Computed values

When monoclinic ordered ZnGa2Se2.5S1.5 (Pm, monoclinic) is calculated with r²SCAN+D3(BJ) (remark: doubtful: it includes the strain energy of another functional's geometry), the ΔE_mix vs. R3m ZnGa2Se4 and R3m ZnGa2S4 is 3.562 meV/atom.